First-principles data

bulk solid phase of ZnCl2 in Pna21, etch reaction ZnCl2(s) + TMEDA(g) → ZnCl2(TMEDA)(g) (TMEDA = tetramethylethylenediamine) | ωB97M-V//r2SCAN+rVV10 (remark: only r2SCAN+rVV10 has a lab check's verdict) | ΔE_overall per atom removed -0.37 eV
bulk solid phase of AlF3 in R-3c, etch reaction AlF3(s) + THF(g) → AlF3(THF)(g) | rev-vdW-DF2//r2SCAN+rVV10 (remark: only r2SCAN+rVV10 has a lab check's verdict) | ΔE_overall per atom removed 1.23 eV
fluorinated anatase TiO2(101) carrying 10.3 F/nm², reaction Ti* + 4 F* + 4 HCl(g) → Ti vacancy + TiCl4(g) + 4 HF(g) at a top Ti atom (originally bonded to 4 O and 2 F), 1.16 nm² cell | rev-vdW-DF2//r2SCAN+rVV10 (remark: r2SCAN+rVV10 missed its lab check on which materials etch) | ΔE_overall per atom removed 3.76 eV
elemental Ir in bulk form in Fm-3m, etch reaction Ir(s) + 2 HCl(g) + 3 CO(g) → IrCl2(CO)3(g) + H2(g) | r2SCAN+rVV10 | ΔE_overall per atom removed -1.50 eV
bare α-Al2O3(0001), reaction Al* + 3 Hdmae(g) → Al vacancy holding 3 H + Al(dmae)3(g) (dmae = 2-dimethylaminoethoxide) at a top Al atom (originally bonded to 3 O), 1.37 nm² cell | ωB97M-V//r2SCAN+rVV10 (remark: r2SCAN+rVV10 missed its lab check on which materials etch) | ΔE_overall per atom removed -2.17 eV
MgCl2(10-14), reaction Mg* + 2 Cl* + 2 H2(g) → Mg vacancy + MgH2(g) + 2 HCl(g) at a top Mg atom (originally bonded to 5 Cl), 1.56 nm² cell | rev-vdW-DF2//r2SCAN+rVV10 (remark: r2SCAN+rVV10 missed its lab check on which materials etch) | ΔE_overall per atom removed 6.71 eV
bulk solid phase of LiF in Fm-3m, etch reaction LiF(s) + 2 pyridine(g) → LiF(py)2(g) (py = pyridine) | r2SCAN+rVV10 | ΔE_overall per atom removed 1.25 eV
fluorine-passivated β-Ga2O3(010) with 11.6 fluorine atoms per nm², reaction Ga* + 3 F* + 2 HNMe2(g) → Ga vacancy + GaF(NMe2)2(g) + 2 HF(g) at a top Ga atom (originally bonded to 3 F and 2 O), 1.37 nm² cell | RPBE//r2SCAN+rVV10 (remark: r2SCAN+rVV10 missed its lab check on which materials etch; the surface is metastable, as it has a lower form) | ΔE_overall per atom removed 3.19 eV